Calculated properties

compound & symmetry & system & functional & computed E$_{g}$ [eV] \\
\hline
CdGaAlSSe$_{3}$ & No. 1 & - & HSE12 & 3.29 \\
Lu$_{2}$SnSe & No. 166 & at the lattice parameters of La$_{2}$SnSe & r²SCAN & 0.00 \\
Sr2TiPtO6 & I4/m & - & SCAN+rVV10 & 1.44 \\
SrCdAsI & No. 166 & - & HSE06+D3(BJ) & 1.57 \\
V$_{10}$CuAg & No. 12 & - & HSE & 0.00 \\
CsRb3Sr2Ca2As4 & Fmm2 & at 1 GPa & r²SCAN & 1.66 \\
Hf$_{2}$In$_{2}$N & No. 166 & - & HSE12 & 0.00 \\
Hf$_{5}$Hg & No. 123 & - & DFT-LDA & 0.00 \\
AlBN$_{2}$ & No. 160 & under 3 GPa & r²SCAN & 3.78 \\
ScIn$_{2}$N$_{3}$ & No. 156 & (0001) biaxial strain, ε = +1% & DD-RSH-CAM & 1.50 \\
Ca$_{2}$La$_{4}$CoNi$_{3}$ & No. 8 & biaxially strained by +2% in the (001) plane, cell otherwise fixed & r²SCAN & 0.00 \\
ScSbV$_{2}$O$_{8}$ & No. 3 & - & HSE & 3.62 \\